First-principles data

Q: What does r2SCAN give for Ga3In2P3O3 (Pmm2)?
A: The hole effective mass mh* harmonically averaged over directions is 0.281 m0.

Q: What does rev-vdW-DF2 give for AlGeO3 (P-31m) (remark: doubtful: it includes the strain energy of another functional's geometry)?
A: The enthalpy of formation is -2.44 eV per atom.

Task: estimate the r2SCAN-L result for Al3NPAs (Imm2).
Answer: conduction-band effective mass 0.21 m0

Q: What does HSE06 give for SrAl2S4 (strontium thioaluminate) (I422) (under biaxial strain of +1.6% in the (110) plane) (remark: without LO-TO splitting)?
A: The highest Γ-point phonon frequency is 509 cm-1.

Task: estimate the HSE06+D3(BJ) result for SbNS2F6 (C2/m) (at 2 GPa).
Answer: calculated minimum direct band gap 3.399 eV

Task: estimate the DD-RSH-CAM result for AgSrI2Br (C2) (lattice parameters set to BaAgI2Br values).
Answer: calculated minimum direct band gap 4.700 eV

Q: What does PET-MAD-S 1.6+D3(BJ) (machine-learned potential) give for Au3NbTe4 (P-43m) (-2% biaxial strain in the (110) plane)?
A: The atomic volume is 28.8 Å3/atom.

Q: What does HSE06+BSE give for GaLaF6 (R-3) (lattice parameters set to LaRhF6 values) (remark: doubtful)?
A: The electron–hole binding energy of the lowest direct excitonic state is 3.074 eV, the energy of the first bright exciton is 6.357 eV and the n at 589 nm including e–h interaction is 1.476.

Task: estimate the r2SCAN+D3(BJ) result for PtSnTe3S (P3m1) (+0.5% uniaxial strain along [11-20]).
Answer: strain averaged over the two transverse directions -0.240 %

Q: What does r2SCAN+SOC give for RhSrGe3 (I4mm) (at 5 GPa)?
A: The atomic volume is 19.1 Å3/atom.

Q: What does RPA@r2SCAN give for Al2CO (aluminum monoxycarbide) (P-4m2)?
A: The enthalpy of formation is -1.50 eV per atom.

Q: What does M05 give for MgAl2Se4 (R-3m) (on the lattice of MgAl2S4)?
A: The calculated minimum direct band gap is 4.063 eV.

Task: estimate the PBEsol result for Pb2ZrCGe2 (I-4m2).
Answer: density of states within about 0.2 eV of the Fermi energy 0.340 states/eV per atom

Task: estimate the PBEsol+DMFT result for baddeleyite-type titanium dioxide (P21/c) ((001)-plane biaxial strain: +3%, cell clamped out of plane).
Answer: largest lasting magnetic moment of any d shell in the paramagnetic regime 0.025 Bohr magnetons and largest instantaneous d-electron local moment 1.161 Bohr magnetons

Task: estimate the HSE06 result for AuRbO2 (C2/m).
Answer: calculated minimum direct band gap 3.397 eV and median energy of optical excitations 8.322 eV

Task: estimate the r2SCAN result for LiMgAgTe2 (I-4m2).
Answer: enthalpy of formation -0.63 eV per atom

Q: What does PBEsol give for YRuIrSi2 (I-4m2)?
A: The elastic constant C33 is 290.9 GPa, the elastic constant C44 is 95.19 GPa, the direction-averaged ωp is 4.944 eV, the intraband plasma energy for polarisation parallel to the basal plane is 4.235 eV, the ωp ∥ c is 6.121 eV and the directionally averaged resistivity–mean free path product is 14.13 10⁻¹⁶ Ω m².

Task: estimate the MS1 result for BaSb2O6 (barium antimonate) (P4/mmm) ((001)-plane biaxial strain: +2%, cell clamped out of plane).
Answer: density of states within about 0.2 eV of the Fermi energy 0.270 states/eV per atom, strain energy per atom 11.24 meV/atom and average in-plane stress (tensile positive) 6.286 GPa

Task: estimate the MACE-MPA-0 (machine-learned potential) result for Mg3SnTe4 (R-3m) (remark: without LO-TO splitting).
Answer: highest Γ-point phonon frequency 233 cm-1

Q: What does HSE06 give for HgSb2Se2Cl2 (C2/m)?
A: The calculated band-gap energy is 1.28 eV.

Task: estimate the HSE06 result for BaPt3 (R-3m) (-3% uniaxial strain along [11-20]).
Answer: atomic volume 24.1 Å3/atom

Q: What does MACE-MPA-0 (machine-learned potential) give for Rh2AgSi (P4/mmm)?
A: The frequency of the lowest Γ-point optical mode (negative values denote imaginary frequencies) is 84.75 cm-1.

Q: What does r2SCAN+rVV10 give for Pd2RbCs3Te4 (C2) (remark: doubtful: it includes the strain energy of another functional's geometry)?
A: The enthalpy of formation is -0.96 eV per atom.

Q: What does PET-MAD-S 1.6+D3(BJ) (machine-learned potential) give for Cu2TeF6 (R-3)?
A: The atomic volume is 12.1 Å3/atom.